[r2SCAN+rVV10] hexagonal GaNi3Te2 (P63/mmc): electrons per atom (filled shells, Ni 3d) = 8.9, band centre from the Fermi level (filled shells, Ni 3d) = -2.09 eV, electrons per atom (filled shells, Ga 4s) = 1.3, band centre from the Fermi level (filled shells, Ga 4s) = -7.42 eV, electrons per atom (filled shells, Ga 4p) = 2.4, electrons per atom (filled shells, Te 5s) = 1.8
[r2SCAN] CaCl2-type PtO2: electrons per atom (filled shells, Pt 5d) = 7.6, band centre from the valence band top (filled shells, Pt 5d) = -4.22 eV, electrons per atom (filled shells, O 2p) = 4.9, band centre from the valence band top (filled shells, O 2p) = -4.61 eV
[r2SCAN+rVV10] C18H28N4O8 (P-1): electrons per atom (filled shells, N 2p) = 3.7, band centre from the valence band top (filled shells, N 2p) = -5.97 eV
[r2SCAN] LiAuS (Fddd): electrons per atom (filled shells, Au 5d) = 9.6, band centre from the valence band top (filled shells, Au 5d) = -3.18 eV, electrons per atom (filled shells, S 3p) = 5.0, band centre from the valence band top (filled shells, S 3p) = -3.08 eV